## Al$_2$AsSb (space group Pmm2, no. 25)
DFT (r2SCAN) results
harmonic mean of the directional hole effective masses: 0.293 mₑ
shear modulus (VRH average): 37.85 GPa
E$_{VRH}$: 94.91 GPa
ν$_{VRH}$: 0.254
estimated Vickers hardness (empirical correlation): 5.716 GPa

## Pd-Al-In compound Pd$_9$AlIn$_2$ (space group Immm, no. 71), +2.4% biaxial strain in the (001) plane
PET-MAD-S 1.6 (machine-learned potential) results
atomic volume: 15.8 Å3/atom

## LiNbO3-type zinc metatitanate (space group R3c, no. 161)
PET-MAD-S 1.6 (machine-learned potential) results
atomic volume: 10.3 Å3/atom

## Zn-Sn-Bi compound ZnSnBi$_2$ (space group I$\bar{4}$2d, no. 122)
DFT (r2SCAN) results
remark: metallic, and in good metals electrons carry most of the heat; the lattice part leaves out scattering by electrons, so may be too high
lowest Γ-point phonon frequency excluding acoustic modes (imaginary reported as negative): 30.57 cm⁻¹
lattice thermal conductivity (κ$_{xx}$ + κ$_{yy}$ + κ$_{zz}$)/3 at 300 K: 6.238 W m-1 K-1
lattice contribution to the thermal conductivity normal to the c axis at 300 K: 6.200 W m-1 K-1
κ$_L$ along the c axis at 300 K: 6.312 W m-1 K-1
isotropic average of the lattice thermal conductivity tensor at 300 K in the absence of isotopic disorder: 6.300 W m-1 K-1